DFT results

Compound	Space group	System	Theory	Remark	Net p spin on the atom (in its PAW sphere) [electrons]
α-quartz SiO₂	P3₂21	P(Si)–Sn(Si) complex, charge 0, spin 1/2, about C1 symmetry, nucleus: O with 1 Si at 1.60 Å and 1 Sn at 2.02 Å, 2.02 Å from the atom with the most spin	hybrid DFT (HSE06)	-	0.153
w-AlN	-	S(N)–Zr(Al) complex, charge 0, spin 1, about C3v symmetry, nucleus: N with 4 Al at 1.92 to 1.96 Å and 1 Zr at 2.46 Å, 2.46 Å from the atom with the most spin	hybrid DFT (HSE06)	-	0.012
theta-Al₂O₃	-	N(O)–Hᵢ complex, charge +1, spin 1/2, on the O site with 3 Al at a mean 1.79 Å, about C1 symmetry, nucleus: N with 3 Al at 1.82 to 1.91 Å, part of the defect and with the most spin	hybrid DFT (HSE06)	this charge is never the stable one	0.545
h-BN	P6₃/mmc	B(N)–N(B) complex, at the measured lattice, charge -1, spin 1/2, about C1 symmetry, nucleus: N with 3 B at 1.43 to 1.47 Å, 2.6 Å from the atom with the most spin	hybrid DFT (HSE06)	this charge is never the stable one	-0.012
ZrHfO₄	Pc	La(Hf)–Mg(Hf) complex, polar orthorhombic phase, Hf and Zr in alternate (001) planes, charge 0, spin 1/2, about C1 symmetry, nucleus: O with 2 Hf at 2.08 to 2.14 Å, 1 O at 2.15 Å and 1 Zr at 2.22 Å, 2.15 Å from the atom with the most spin	hybrid DFT (HSE06)	a lower, rearranged state exists	0.311
beta-Ga₂O₃	-	Sn(Ga)–Vac(Ga) complex, charge 0, spin 1, on the Ga site with 4 O at a mean 1.84 Å and the Ga site with 4 O at a mean 1.84 Å, about C2h symmetry, nucleus: O with 2 Ga at 1.98 Å, with the most spin, mean of 2 alike	hybrid DFT (HSE06)	-	0.736
hafnon (HfSiO₄)	-	F(O)–Si(Hf) complex, charge 0, spin 1/2, about C1 symmetry, nucleus: O with 1 Si at 1.60 Å and 1 Hf at 2.15 Å, 2.45 Å from the atom with the most spin	hybrid DFT (HSE06)	-	0.039
cubic Y₂O₃	-	Ca(Y)–N(O) complex, charge -1, spin 1/2, on the Y site with 6 O at a mean 2.28 Å, about C1 symmetry, nucleus: O with 3 Y at 2.21 to 2.27 Å and 1 Ca at 2.38 Å, 3.05 Å from the atom with the most spin	hybrid DFT (HSE06)	-	0.013
wurtzite GaN	P6₃mc	Rhᵢ center, charge 0, spin 1/2, about C1 symmetry, nucleus: N with 4 Ga at 1.91 to 2.12 Å and 1 Rh at 2.29 Å, 2.29 Å from the atom with the most spin	hybrid DFT (HSE06)	-	0.043
hexagonal La₂O₃	-	Ge(La)–Si(La) complex, charge +1, spin 1/2, about C1 symmetry, nucleus: O with 1 Ge at 1.80 Å and 3 La at 2.51 to 2.72 Å, 1.8 Å from the atom with the most spin, mean of 2 alike	hybrid DFT (HSE06)	this charge is never the stable one	0.081
monoclinic HfO₂	P2₁/c	N(O)–Cuᵢ complex, charge +1, spin 1/2, on the O site with 3 Hf at a mean 2.08 Å, about C1 symmetry, nucleus: N with 1 Cu at 1.90 Å and 3 Hf at 2.09 to 2.14 Å, part of the defect, 1.9 Å from the atom with the most spin	hybrid DFT (HSE06)	-	0.090
monoclinic ZrO₂	P2₁/c	Ni(Zr) center, charge -1, spin 1/2, about C1 symmetry, nucleus: O with 2 Zr at 2.01 to 2.09 Å and 1 Ni at 2.18 Å, 2.18 Å from the atom with the most spin	hybrid DFT (HSE06)	-	0.054
bixbyite In₂O₃	Ia3̄	As(O) center, charge +2, spin 1/2, about C1 symmetry, nucleus: O with 4 In at 2.14 to 2.24 Å, 3.56 Å from the atom with the most spin	hybrid DFT (HSE06)	this charge is never the stable one	0.028
rock-salt MgO	-	Al(Mg)–Sc(Mg) complex, charge +1, spin 1/2, about C2v symmetry, nucleus: O with 5 Mg at 2.03 to 2.12 Å and 1 Sc at 2.20 Å, 2.2 Å from the atom with the most spin, mean of 2 alike	hybrid DFT (HSE06)	-	0.013
beta-Si₃N₄	P6₃/m	Cd(Si) center, charge -1, spin 1/2, about Cs symmetry, nucleus: N with 3 Si at 1.72 to 1.74 Å, 2.73 Å from the atom with the most spin, mean of 2 alike	hybrid DFT (HSE06)	-	0.018
wurtzite ZnO	P63mc	Ag on Zn's site next to Ga on Zn's site, charge +1, spin 1/2, about C1 symmetry, nucleus: O with 3 Zn at 1.93 to 1.99 Å and 1 Ag at 2.08 Å, 2.08 Å from the atom with the most spin	hybrid DFT (HSE06)	-	0.122